First-principles data

We ran r2SCAN+rVV10 on In3AsP2 (Cc) and found that its energy of formation is -0.35 eV per atom. When rhombohedral Hg$_5$STe$_4$ (R3m) is calculated with DFT (PBE), the energy of formation is -0.13 eV per atom. We ran DFT (PBEsol) on Ga4AlP2As3 (R3m) and found that its energy of formation is -0.36 eV per atom. We ran PBE+D3(BJ) on rhombohedral MgO$_2$Zn (R$\bar{3}$m) (remark: doubtful: it includes the strain energy of another functional's geometry) and found that its energy of formation is -2.16 eV per atom. When orthorhombic GeNiPdSi (Pmn2$_1$) is calculated with DFT (PBE), the energy of formation is -0.40 eV per atom. When monoclinic As$_2$S$_3$Sb$_2$Te$_3$ (C2/m) is calculated with DFT (r2SCAN) (remark: doubtful: it includes the strain energy of another functional's geometry), the energy of formation is -0.07 eV per atom. We ran DFT-LDA on a 2D form of monoclinic MoSe$_4$W (C2/m) (thickness 1 layer) (remark: doubtful: it includes the strain energy of another functional's geometry) and found that its energy of formation is -0.62 eV per atom. We ran DFT (PBEsol) on In4AsP2N (P-42m) and found that its energy of formation is -0.05 eV per atom. We ran DFT (PBEsol) on ZrGeO4 (Pmn21) and found that its energy of formation is -2.49 eV per atom. We ran MACE-MPA-0 (machine-learned potential) on orthorhombic CsI$_3$ (Pnma) and found that its energy of formation is -1.03 eV per atom. In experiments on it, the formation enthalpy is -361 kJ/mol (orthorhombic). We ran DFT (r2SCAN) on rhombohedral MoO$_{11}$Ta$_2$W (R3m) (remark: doubtful: it includes the strain energy of another functional's geometry) and found that its energy of formation is -2.62 eV per atom. When a 2D form of monoclinic MoS$_6$VW (Cm) (thickness 1 layer) is calculated with rev-vdW-DF2, the energy of formation is -0.93 eV per atom. We ran PBE+D3(BJ) on HfTaSe4 (C2/m) and found that its energy of formation is -1.04 eV per atom. When Sr2HfTiO6 (Fm-3m) is calculated with DFT (PBEsol), the energy of formation is -3.37 eV per atom. When 1T-Se$_2$Ti is calculated with optB86b-vdW (remark: doubtful: it includes the strain energy of another functional's geometry), the energy of formation is -1.15 eV per atom. When a two-dimensional (2D) nanosheet of MgSiTe₃ (R3m, No. 160) (1 ML) is calculated with DFT (r2SCAN) (remark: doubtful: it includes the strain energy of another functional's geometry), the energy of formation is -0.21 eV per atom. We ran DFT (PBEsol) on orthorhombic BiO$_2$ScSe (Cmcm) and found that its energy of formation is -1.96 eV per atom. We ran PET-OMat-S (machine-learned potential) on trigonal MoN$_2$W (P3m1) and found that its energy of formation is -0.22 eV per atom. We ran PBE+D3(BJ) on monoclinic GeSb$_4$Se$_8$Sn (Cm) and found that its energy of formation is -0.29 eV per atom. When Zn2Al3CrS8 (R-3m) is calculated with PET-OMat-S (machine-learned potential), the energy of formation is -0.96 eV per atom. We ran PET-OMAD-S (machine-learned potential) on cubic Hg$_4$SeTe$_3$ (P$\bar{4}$3m) and found that its energy of formation is -0.14 eV per atom. When Rb₂O₆IBr (R3m, No. 160) is calculated with WC, the energy of formation is -0.95 eV per atom. We ran PET-OMAD-S (machine-learned potential) on tetragonal Hf$_3$S$_2$Se$_2$Si$_4$Zr (I4mm) and found that its energy of formation is -1.19 eV per atom. We ran DFT (PBEsol) on a 2D form of PtS$_3$SeSn and found that its energy of formation is -0.43 eV per atom.